Computed values

- KLaO2 in R-3m, holes: r2SCAN + spin-orbit coupling peak thermoelectric power factor per relaxation time at 300 K 23 ×10¹⁰ W/(m K² s), peak thermoelectric power factor per relaxation time at 600 K 33 ×10¹⁰ W/(m K² s), peak thermoelectric power factor per relaxation time at 900 K 35 ×10¹⁰ W/(m K² s)
- Cu3NiF6 in P-1: r2SCAN+U arithmetic mean of the phonon frequencies 238 1/cm, Debye characteristic temperature from the first moment of the phonon spectrum 457 K, largest phonon DOS gap 7 1/cm, zero-point energy (ZPE) 44.3 meV per atom, constant-volume specific heat (Cv, 298 K) 0.599 J/g·K
- MgCd2Se3 in Imm2: hybrid DFT (HSE06) ε∞ 5.34, RI 2.31, linear birefringence 0.010, reflectivity below the band gap 0.157, clamped-ion polarisability 23.3 Å³ per formula unit
- RbNdO2 in R-3m, 600 K: DFT (r2SCAN) median group velocity vg of the heat carriers in the most thermally resistive direction 1.7 km/s, median phonon lifetime (heat-carrying modes, minimum-κ direction) 4.7 ps
- GaPSe3S in P1: r2SCAN+rVV10 and r2SCAN (remark: signs depend on the cell's orientation) piezoelectric polarisation per unit strain, e31 -0.05 C/m2, piezoelectric polarisation per unit strain, e32 0.09 C/m2, piezoelectric polarisation per unit strain, e33 0.04 C/m2, piezoelectric polarisation per unit strain, e34 -0.02 C/m2, piezoelectric polarisation per unit strain, e35 -0.04 C/m2, piezoelectric polarisation per unit strain, e36 0.10 C/m2
- Ba2MgBi2 in Ibam, electrons in the conduction band: r2SCAN + spin-orbit coupling (remark: The undoped crystal's own electrons and holes change the coefficient by 10 μV/K or more up to 10¹⁸ per cm³ at 600 K and up to 10¹⁹ at 900 K, and the second set's often at heavier doping and lower temperature too. Those values hang on the gap, and on giving electrons and holes the same relaxation time. r2SCAN usually makes a gap too narrow. HSE06 gives these bands a gap of 0.51 eV) 600 K Seebeck coefficient when doped to 1e+18 carriers per cubic centimeter -238 uV/K, 600 K Seebeck coefficient when doped to 1e+19 carriers per cubic centimeter -367 uV/K, 600 K Seebeck coefficient when doped to 1e+20 carriers per cubic centimeter -208 uV/K, 600 K Seebeck coefficient when doped to 1e+21 carriers per cubic centimeter -86 uV/K
- Ca3Ga2P4 in Pnnm: DFT (r2SCAN) RMS atomic displacement (Ca, a axis, 298 K) 0.122 Å, √⟨u_b²⟩ of Ca at 298 K 0.093 Å, r.m.s. amplitude of thermal vibration of Ca along the c-axis at T = 298 K 0.088 Å, RMS atomic displacement (Ga, a axis, 298 K) 0.091 Å, √⟨u_b²⟩ of Ga at 298 K 0.084 Å, r.m.s. amplitude of thermal vibration of Ga along the c-axis at T = 298 K 0.088 Å
- Rb3TiF7 in P4/mbm: DFT (r2SCAN) hole Fröhlich coupling constant 23.4, average LO phonon energy 30 meV
- PbTaF7 in P2_1/m: DFT (r2SCAN) constant-volume specific heat (Cv, 298 K) 0.361 J/g·K
- Pb3Ti2O7 in I4/mmm: DFT (r2SCAN) (remark: has imaginary modes) lowest phonon frequency ω_min (imaginary shown as negative) -155 1/cm, highest phonon frequency ω_max 794 1/cm, highest Γ-point LO phonon wavenumber 645 1/cm
- BaIn2P2 in P21/m: r2SCAN+rVV10 highest phonon frequency ω_max 307 1/cm, highest Γ-point LO phonon wavenumber 307 1/cm, arithmetic mean of the phonon frequencies 159 1/cm, Debye characteristic temperature from the first moment of the phonon spectrum 306 K, largest phonon DOS gap 42 1/cm, zero-point energy (ZPE) 29.7 meV per atom
- chalcopyrite AgAlS2 in I-42d: DFT (r2SCAN) refractive index for light polarized perpendicular to the c axis 2.320, refractive index for polarisation parallel to the c-axis 2.243 [experiment: refractive index 2.3 (chalcopyrite)]
- olivine-type Ca2GeS4, 600 K: r2SCAN+rVV10 phonon frequency at 50% of cumulative κ_lat (grain size 100 nm) 54 1/cm, phonon frequency at 90% of cumulative κ_lat (grain size 100 nm) 144 1/cm
- CuSiAsS in R3m, at 300 K: DFT (r2SCAN) force from third-order IFCs as % of that from second-order IFCs at classical thermal displacements 17, 4ph percentage of the scattering rate of heat-carrying modes 14, percentage contribution of tunneling to thermal conductivity 1
- MnThSe3 in Cmcm: hybrid DFT (HSE06) ε∞ 8.57, RI 2.93, linear birefringence 0.126, reflectivity below the band gap 0.241, clamped-ion polarisability 20.6 Å³ per formula unit
- PrCo(CN)6 in P63/mmc: DFT (r2SCAN) r.m.s. amplitude of thermal vibration of N along the c-axis at T = 298 K 0.165 Å, root mean square atomic displacement (N, ⊥ c, 298 K) 0.191 Å
- Na2BeF4 in P21/c: hybrid DFT (HSE06) ε∞ 1.72, RI 1.31, linear birefringence 0.003, reflectivity below the band gap 0.018, clamped-ion polarisability 3.92 Å³ per formula unit
- Cs3BiO3 in P213: r2SCAN+rVV10 vibrational contribution to the free energy at 50 K 31 meV per atom, vibrational contribution to the free energy at 100 K 24 meV per atom, vibrational contribution to the free energy at 200 K -3 meV per atom, vibrational contribution to the free energy at 298 K -40 meV per atom, vibrational contribution to the free energy at 600 K -195 meV per atom, vibrational contribution to the free energy at 1000 K -459 meV per atom
- cesium cadmium phosphate (CsCdPO4) in P2_1: DFT (r2SCAN) computed Eg of the non-polar reference phase 3.63 eV
- Y2TeO6 in P2_1/c, 300 K: DFT (r2SCAN) median velocity of phonons carrying heat along the best-conducting direction 2.6 km/s, κ-weighted median phonon lifetime for transport along the most conductive direction 9.8 ps
- gallaborane (GaH2(BH4)) in C2/c, electrons in the conduction band: HSE06 + spin-orbit coupling 900 K Seebeck coefficient when doped to 1e+18 carriers per cubic centimeter -696 uV/K, 900 K Seebeck coefficient when doped to 1e+19 carriers per cubic centimeter -498 uV/K, 900 K Seebeck coefficient when doped to 1e+20 carriers per cubic centimeter -304 uV/K, 900 K Seebeck coefficient when doped to 1e+21 carriers per cubic centimeter -127 uV/K
- rock salt potassium bromide, p-type transport: HSE06 + spin-orbit coupling 600 K Seebeck coefficient when doped to 1e+18 carriers per cubic centimeter 744 uV/K, 600 K Seebeck coefficient when doped to 1e+19 carriers per cubic centimeter 546 uV/K, 600 K Seebeck coefficient when doped to 1e+20 carriers per cubic centimeter 349 uV/K, 600 K Seebeck coefficient when doped to 1e+21 carriers per cubic centimeter 168 uV/K
- ordered Sn0.5Ge0.5O2 in I4_1md, p-type transport: r2SCAN + spin-orbit coupling 300 K Seebeck coefficient when doped to 1e+18 carriers per cubic centimeter 542 uV/K, 300 K Seebeck coefficient when doped to 1e+19 carriers per cubic centimeter 346 uV/K, 300 K Seebeck coefficient when doped to 1e+20 carriers per cubic centimeter 163 uV/K, 300 K Seebeck coefficient when doped to 1e+21 carriers per cubic centimeter 50 uV/K
- Sr2Cu(HSeO3)2(SeO3)2 in P-1: r2SCAN and HSE06 static relative permittivity 7.1